## Au3SnBiSb (space group Cmcm)
DFT (r2SCAN) results
mean interatomic distance between bismuth and its 6 nearest neighbouring atoms: 2.907 Å

## monoclinic Ba2BiSbO6
DFT (PBEsol) results
mean interatomic distance between bismuth and its 6 nearest neighbouring atoms: 2.313 Å
mean interatomic distance between antimony and its 6 nearest neighbouring atoms: 2.009 Å

## monoclinic Bi3SbTe4S2 (space group No. 6)
r2SCAN+D3(BJ) results
mean interatomic distance between bismuth and its 6 nearest neighbouring atoms: 3.008 Å
mean interatomic distance between antimony and its 6 nearest neighbouring atoms: 2.977 Å

## triclinic In2BiSb3Te2 (space group No. 1)
DFT (PBEsol) results
mean interatomic distance between bismuth and its 6 nearest neighbouring atoms: 3.166 Å